Computed values

Q: What does rev-vdW-DF2 give for the (010) facet of orthorhombic Ti3Sn (film thickness 15.6 Å) (remark: doubtful: it includes the strain energy of another functional's geometry)?
A: The surface energy γ is 1.66 J/m².

Q: What does DFT-HSE06 give for Zr3Ir2RhAl3 in P-62m, hexagonal?
A: The theoretical VBM–CBM gap is 0.00 eV.

Q: What does DFT-PBEsol give for the (101) surface of Nb5WMn4 in P4/mmm (12.0 Å film)?
A: The surface energy γ is 3.13 J/m².

Task: estimate the SevenNet-0 (machine-learned potential) result for Ba4In2O in I41/amd, tetragonal (remark: doubtful: it relaxed to a cell whose proportions differ from the given one's by over 8%; without LO-TO splitting).
Answer: highest Γ-point phonon frequency 206 cm-1

Q: What does DFT (LDA) give for the point defect As_N (site 3 of 7) in Ga6Al2N7P in P3m1, trigonal (doped with 14.3% arsenic)?
A: The density of states within about 0.4 eV of the Fermi energy is 0.086 states/eV per atom.

Q: What does EAM (force field) give for Ti3Co2Cu in P-3m1, trigonal?
A: The cell volume per atom is 14.3 Å³/atom.

Task: estimate the r²SCAN+SOC result for the (010) facet of Y3C in Immm, orthorhombic (film thickness 9.9 Å) (remark: doubtful: it includes the strain energy of another functional's geometry).
Answer: surface energy γ 0.85 J/m²

Q: What does BEEF-vdW give for WNi9Sn2 in P4/mmm, tetragonal?
A: The density of states within about 0.4 eV of the Fermi energy is 0.779 states/eV per atom.

Task: estimate the DFT-HSE06 result for the (100) facet of MnNi3 in I4/mmm, tetragonal (film thickness 8.8 Å).
Answer: net spin moment 1.59 μB per atom

Q: What does r²SCAN+D3(BJ) give for a freestanding sheet of Ta2W3S10 in Cm, monoclinic (1-layer)?
A: The cleavage energy Ecl is 0.48 J/m².

Task: estimate the DFT-r2SCAN result for Hf2NiC in Cmcm.
Answer: density of states within about 0.2 eV of the Fermi energy 0.386 states/eV per atom

Task: estimate the DFT-PBEsol result for the point defect v_Rb^{×} in Rb2SrCdAs2 in P-4m2, tetragonal (24-atom supercell, referenced to the pure elements).
Answer: defect formation energy 2.10 eV

Task: estimate the DFT-PBEsol result for orthorhombic BiFeO3 (remark: not the ground state; doubtful).
Answer: formation enthalpy -1.23 eV per atom

Q: What does DFT (LDA) give for the point defect v_Cl^{×} (site 1 of 2) in KNa2YCl6 in R3, rhombohedral (supercell of 30 atoms)?
A: The net magnetic moment of the simulation cell (spin only) is 1 μB and the largest on-site spin moment is 0.222 μB.

Q: What does r²SCAN+D3(BJ) give for H substituting for O (2-fold site) in KN2O2SF5 in P21/m (1 in 8)?
A: The lattice parameter a is 5.142 Å, the unit-cell parameter b is 5.445 Å, the cell parameter along the c axis is 10.55 Å, the mean shortest interatomic distance from the doping site is 1.038 Å and the per-atom volume change ΔV/V0 is 2.183 %.

Q: What does MACE-MPA-0 (machine-learned potential) give for Ba4MnNi3As4N2 in P1?
A: The cell volume per atom is 21.5 Å³/atom.